Simulation summary

amorphous InGaZnO4 quenched at 3 K/ps, Zn atom (bonded to 4 O at 1.94 to 2.01 Å), defect-free, quenched sample 3 by r²SCAN with semicore states (remark: such values missed their lab check; a learned potential made the glass) → ⁶⁷Zn quadrupole coupling constant (C_Q) 15.4 MHz